[GGA-PBEsol] ordered NbAs₀.₅P₀.₅ (Pc, no. 7), -1% uniaxial strain along [100]: total energy per atom referenced to zero strain = 2.071 meV per atom, stress along the uniaxial loading direction (positive for tension) = -3.828 GPa
[SevenNet-l3i5 (machine-learned potential)] Li2NiAlO4 (C2/m), +0.75% biaxial strain in the (001) plane: total energy per atom referenced to zero strain = 0.657 meV per atom, mean in-plane stress σ_∥ (positive = tensile) = 1.644 GPa
[r²SCAN] ordered Hf₀.₅Zr₀.₅O₂ (I4̄m2, no. 119), +4.5% shear strain between [110] and [001]: total energy per atom referenced to zero strain = 2.157 meV per atom, shear stress component = 1.105 GPa
[GGA-PBE] PbLaLiP₂ (Pmmm, no. 47), -2.25% biaxial strain in the (001) plane (remark: doubtful): total energy per atom referenced to zero strain = 10.74 meV per atom